First-principles data

CH2* → CH* + H* on Rh(100)
functional: rev-vdW-DF2
r(C···H) of the scissile bond in the transition structure: 1.42 Å
magnitude of the imaginary vibrational wavenumber at the saddle point, slab kept rigid: 509 cm-1
net Bader charge of the adsorbate at the transition state: -0.36 e
E_ZPE(TS) − E_ZPE(IS): -0.06 eV

CH3CH(CH3)OH* → CH3CH(CH2)OH* + H* on acac-precovered Ir(111) (3.1 acac/nm²), 1.61 nm² cell, acac: acetylacetonate
functional: rev-vdW-DF2
remark: the layer has a lower arrangement that the search missed; the layer rearranges into a higher form than its reference, and a lower one may exist; the search may have missed a lower arrangement of the layer
r(C···H) of the scissile bond in the transition structure: 1.44 Å
magnitude of the imaginary vibrational wavenumber at the saddle point, slab kept rigid: 879 cm-1
net Bader charge of the adsorbate at the transition state: 0.09 e
E_ZPE(TS) − E_ZPE(IS): -0.14 eV